Computed values

We ran DFT-r2SCAN on Mn3Fe3Ga2 [Pmmm, no. 47] and found that its mass per unit volume is 7.50 g/cc, its signed distance to the hull of all other phases (positive above) is 35 meV/atom, its atomization energy per atom is 3.78 eV/atom and its density of states at the Fermi level is 0.40 per eV per atom.

When NdMgNi4H7 [F-43m] is calculated with DFT-r2SCAN, the mass per unit volume is 6.16 g/cc, the signed distance to the hull of all other phases (positive above) is 101 meV/atom and the density of states at the Fermi level is 0.31 per eV per atom.

When CeB2C [R-3m] (no spin) is calculated with DFT-r2SCAN, the mass per unit volume is 6.09 g/cc, the atomization energy per atom is 6.59 eV/atom and the density of states at the Fermi level is 0.416 per eV per atom.

When ZrTi2N [C2/m, no. 12] is calculated with DFT-r2SCAN, the mass per unit volume is 5.41 g/cc, the signed distance to the hull of all other phases (positive above) is 82 meV/atom, the atomization energy per atom is 5.99 eV/atom and the density of states at the Fermi level is 0.81 per eV per atom.

In experiments on GaP (F-43m), the density is 4.1 g/cm³ and the cohesive energy is 3.51 eV per atom (zincblende). We ran r2SCAN+rVV10 on zinc blende GaP and found that its mass per unit volume is 4.16 g/cc, its signed distance to the hull of all other phases (positive above) is -438 meV/atom and its atomization energy per atom is 3.80 eV/atom.

We ran DFT-r2SCAN on CaCuBi [P63/mmc, no. 194] and found that its mass per unit volume is 6.98 g/cc, its signed distance to the hull of all other phases (positive above) is 50 meV/atom, its atomization energy per atom is 3.33 eV/atom and its density of states at the Fermi level is 0.03 per eV per atom.

When GaAlN2 [Pmc21, no. 26] is calculated with DFT-r2SCAN, the mass per unit volume is 4.76 g/cc, the signed distance to the hull of all other phases (positive above) is 3 meV/atom and the atomization energy per atom is 5.14 eV/atom.

When LaNbSi [P4/nmm, no. 129] (no spin) is calculated with DFT-r2SCAN, the mass per unit volume is 6.19 g/cc, the atomization energy per atom is 5.60 eV/atom and the density of states at the Fermi level is 0.662 per eV per atom.

When Ca2RhIrO6 [C2/m] is calculated with DFT-r2SCAN, the mass per unit volume is 6.98 g/cc, the atomization energy per atom is 5.28 eV/atom and the density of states at the Fermi level is 0.24 per eV per atom.

In experiments on Bi2Sn3Se6 (cubic, Fm-3m), the density is 6.5578 g/cm³ (calculated from X-ray cell). When Bi2Sn3Se6 [Pnma, no. 62] is calculated with optB86b-vdW, the mass per unit volume is 6.64 g/cc and the signed distance to the hull of all other phases (positive above) is 18 meV/atom.

We ran DFT-r2SCAN on Ni3ZnB2 [C2/m, no. 12] and found that its mass per unit volume is 7.93 g/cc, its signed distance to the hull of all other phases (positive above) is -14 meV/atom, its atomization energy per atom is 4.93 eV/atom and its density of states at the Fermi level is 0.31 per eV per atom.

When Rb2Th(AsO4)2 [P21/c, no. 14] is calculated with r2SCAN+rVV10, the mass per unit volume is 5.55 g/cc, the signed distance to the hull of all other phases (positive above) is -33 meV/atom and the atomization energy per atom is 5.20 eV/atom.

We ran DFT-r2SCAN on cubic double perovskite Rb2NaBiF6 and found that its mass per unit volume is 4.74 g/cc, its signed distance to the hull of all other phases (positive above) is 16 meV/atom and its atomization energy per atom is 3.85 eV/atom.

We ran DFT-r2SCAN on Nb3AlC [Cmcm, no. 63] and found that its mass per unit volume is 7.01 g/cc, its signed distance to the hull of all other phases (positive above) is 5 meV/atom, its atomization energy per atom is 6.62 eV/atom and its density of states at the Fermi level is 0.41 per eV per atom.

When MnIr4 [I4/m, no. 87] is calculated with DFT-PBEsol, the mass per unit volume is 20.17 g/cc, the signed distance to the hull of all other phases (positive above) is 8 meV/atom and the density of states at the Fermi level is 0.84 per eV per atom.

When LaFeSi [P4/nmm, no. 129] is calculated with DFT-r2SCAN, the mass per unit volume is 5.97 g/cc, the signed distance to the hull of all other phases (positive above) is 62 meV/atom, the atomization energy per atom is 4.90 eV/atom and the density of states at the Fermi level is 0.74 per eV per atom.

When Fe5Ni2 [R-3m] is calculated with DFT-r2SCAN, the mass per unit volume is 8.12 g/cc, the signed distance to the hull of all other phases (positive above) is 38 meV/atom, the atomization energy per atom is 4.70 eV/atom and the density of states at the Fermi level is 0.76 per eV per atom.

We ran DFT-r2SCAN on Mg3Al [Pm-3m, no. 221] and found that its mass per unit volume is 2.02 g/cc, its signed distance to the hull of all other phases (positive above) is 24 meV/atom, its atomization energy per atom is 2.17 eV/atom and its density of states at the Fermi level is 0.37 per eV per atom.

We ran r2SCAN+rVV10 on Ca2Si5N8 [Cc, no. 9] and found that its mass per unit volume is 3.08 g/cc, its signed distance to the hull of all other phases (positive above) is -32 meV/atom and its atomization energy per atom is 5.92 eV/atom.

When wurtsalt ZnZrN2 [P3m1, no. 156] is calculated with r2SCAN+rVV10, the mass per unit volume is 6.29 g/cc, the signed distance to the hull of all other phases (positive above) is -53 meV/atom and the atomization energy per atom is 5.49 eV/atom.

We ran DFT-r2SCAN on Ba3SiI2 [Fddd, no. 70] and found that its mass per unit volume is 4.30 g/cc, its signed distance to the hull of all other phases (positive above) is -37 meV/atom and its atomization energy per atom is 3.56 eV/atom.

When MgIn2SnN4 [I-42m, no. 121] is calculated with DFT-r2SCAN, the mass per unit volume is 6.03 g/cc, the signed distance to the hull of all other phases (positive above) is 19 meV/atom and the atomization energy per atom is 3.89 eV/atom.

When Mg4HgS5 [I4/m, no. 87] is calculated with DFT-r2SCAN, the mass per unit volume is 4.12 g/cc, the signed distance to the hull of all other phases (positive above) is 70 meV/atom and the atomization energy per atom is 3.53 eV/atom.

When AlTa7N8 [Fm-3m, no. 225] is calculated with DFT-r2SCAN, the mass per unit volume is 14.07 g/cc, the signed distance to the hull of all other phases (positive above) is 373 meV/atom, the atomization energy per atom is 7.12 eV/atom and the density of states at the Fermi level is 0.42 per eV per atom.

When Sb4Te3 [R-3m, no. 166] is calculated with r2SCAN+rVV10, the mass per unit volume is 6.41 g/cc, the signed distance to the hull of all other phases (positive above) is 2 meV/atom, the atomization energy per atom is 2.76 eV/atom and the density of states at the Fermi level is 0.04 per eV per atom.

When Sc5ZrCo4 [Cm, no. 8] is calculated with DFT-r2SCAN, the mass per unit volume is 5.09 g/cc, the signed distance to the hull of all other phases (positive above) is 111 meV/atom, the atomization energy per atom is 4.62 eV/atom and the density of states at the Fermi level is 0.64 per eV per atom.

We ran DFT-r2SCAN on CaAl2O(BO3)2 [R-3c, no. 167] and found that its mass per unit volume is 2.41 g/cc, its signed distance to the hull of all other phases (positive above) is 20 meV/atom and its atomization energy per atom is 6.53 eV/atom.

Experiment gives Ba2P2O7 (Pnma) a density of 3.9 g/cm³ (orthorhombic, 293 K). When α-Ba2P2O7 is calculated with DFT-r2SCAN, the mass per unit volume is 4.10 g/cc, the signed distance to the hull of all other phases (positive above) is -25 meV/atom and the atomization energy per atom is 5.81 eV/atom.

We ran DFT-r2SCAN on SrBiO3 [P21/c] and found that its mass per unit volume is 7.39 g/cc, its signed distance to the hull of all other phases (positive above) is -3 meV/atom and its atomization energy per atom is 4.52 eV/atom.

When CrNb3S6 [P6322] is calculated with r2SCAN+rVV10, the mass per unit volume is 4.98 g/cc, the signed distance to the hull of all other phases (positive above) is -40 meV/atom, the atomization energy per atom is 5.59 eV/atom and the density of states at the Fermi level is 0.12 per eV per atom.

We ran DFT-r2SCAN on Ca2InSbO6 [R3] and found that its mass per unit volume is 5.37 g/cc, its signed distance to the hull of all other phases (positive above) is 28 meV/atom and its atomization energy per atom is 5.03 eV/atom.

When Co6Al5Si [Cmmm, no. 65] is calculated with DFT-r2SCAN, the mass per unit volume is 6.39 g/cc, the signed distance to the hull of all other phases (positive above) is -7 meV/atom, the atomization energy per atom is 4.79 eV/atom and the density of states at the Fermi level is 0.23 per eV per atom.